Simulation summary

Ga₃VO₇ (R3m, no. 160) (window: 50 300) was studied in HSE, where its wavenumber of the most intense infrared band in the 50–300 cm⁻¹ region (HSE06) equals 247 1/cm, its integrated intensity of the most intense IR peak in the 50–300 cm⁻¹ region calculated with HSE06 equals 709 km/mol per formula unit, its volume-normalized sum of IR mode intensities from 50 to 300 cm⁻¹ calculated with HSE06 equals 6.20 km/mol per Å³, its fraction of the full spectrum's total infrared intensity carried by the strongest line from 50 to 300 cm⁻¹, calculated with HSE06 equals 7 % and its HSE06 maximum zone-center phonon frequency without the non-analytical term correction equals 1043 1/cm.